Simulation summary

Compound, System, Functional, Remark, Result
Si(100)-(2×1):H (one H per dimer atom), "reaction Si-H* + BEt3 → Si-BEt2* + C2H6 (ligand exchange on a hydrogen-ended surface), 1.18 nm² supercell", r2SCAN+rVV10, "its k-points omit Γ, so the gap may be too wide", energy of the slab's lowest unoccupied state relative to the vacuum level after reaction and removal of any gas-phase product -3.25 eV
(101)-oriented alpha-cristobalite SiO₂ with a silanol number of 4.9 OH/nm2 (all single silanols), "reaction O-H* + Si3H8 → O-SiH2(SiH3)* + SiH4 (first ligand exchange), 1.63 nm² supercell", HSE06-D3(BJ)//r2SCAN+rVV10, -, energy of the slab's lowest unoccupied state relative to the vacuum level after reaction and removal of any gas-phase product -1.31 eV
"GeO₂(110) (rutile, P4_2/mnm, clean surface)", "etch step *Ge + *OH + HBr(g) → *Ge-Br + H2O(g) (HBr turning OH into H2O; once the site has reacted with 1 HBr), 1.07 nm² surface cell", HSE06-D3(BJ)//r2SCAN+rVV10, sensitive to the slab's thickness, "slab LUMO energy vs. vacuum after reaction, with any gas-phase product removed -5.94 eV"
"AlN(101̄0) with OH and H coadsorbed on all surface Al and N sites, respectively (one per site)", "reaction O-H* + ZnEt2 → O-ZnEt* + C2H6 (first ligand exchange), 0.93 nm² supercell", HSE06-D3(BJ)//r2SCAN+rVV10, -, energy of the slab's lowest unoccupied state relative to the vacuum level after reaction and removal of any gas-phase product -1.78 eV
"hydroxylated monoclinic HfO2(-111), with 2.3 terminal OH and 2.3 bridging OH per nm²", "reaction O-H* + Si3H8 → O-SiH2(SiH3)* + SiH4 (first ligand exchange), 1.31 nm² cell", HSE06-D3(BJ)//r2SCAN+rVV10, -, energy of the slab's lowest unoccupied state relative to the vacuum level after reaction and removal of any gas-phase product -1.67 eV
"diamond(100)-(2×1), with one H on each dimer atom", "etch step (*C)2(*CH)CH + NF2(g) → (*C)2(*CH)C• + NHF2(g) (NF2• taking H), 1.01 nm² cell", r2SCAN+rVV10, "its k-points omit Γ, so the gap may be too wide", "slab LUMO energy vs. vacuum after reaction, with any gas-phase product removed -1.73 eV"
Ge(100)-(2×1):Br with one Br per dimer atom, "etch step (*Ge)2(*GeBr)GeBr + HF(g) → (*Ge)2(*GeBr)GeF + HBr(g) (HF replacing Br), 1.28 nm² surface cell", r2SCAN+rVV10, "its k-points omit Γ, so the gap may be too wide", "slab LUMO energy vs. vacuum after reaction, with any gas-phase product removed -4.87 eV"
4H-SiC(0001) surface with each topmost Si atom terminated by one H atom, "etch step (*C)3Si• + HF(g) → (*C)3SiF + H(g) (the dangling bond taking F from HF), 0.98 nm² surface cell", HSE06-D3(BJ)//r2SCAN+rVV10, on the hexagonally stacked one of this polytype's two terraces, "slab LUMO energy vs. vacuum after reaction, with any gas-phase product removed -3.29 eV"
H/Si₀.₅Ge₀.₅(100)-(2×1) at a coverage of one H on each dimer atom, "etch step (*Ge)(*Si)(*SiH)GeF + HF(g) + H2O(g) → (*Ge)(*SiH)GeF2 + *SiH + H2O(g) (HF breaking the Ge-Si back bond, with H2O as the proton's relay), reacting Ge with initial Ge–F 1.77 Å, Ge–Si 2.40 and 2.47 Å and Ge–Ge 2.44 Å, 2.40 Å bond cleaved, 1.22 nm² supercell", HSE06-D3(BJ)//r2SCAN+rVV10, "its k-points omit Γ, so the gap may be too wide; one random arrangement of the alloy", "slab LUMO energy vs. vacuum after reaction, with any gas-phase product removed -3.72 eV"